face-centered cubic gold, (111) facet, sites: 1 / RPA, on RPBE's structures / COOH adsorption energy (RPA) 0.21 eV / HCOO adsorption energy (RPA) 0.20 eV / RPA adsorption energy difference (COOH minus HCOO) 0.01 eV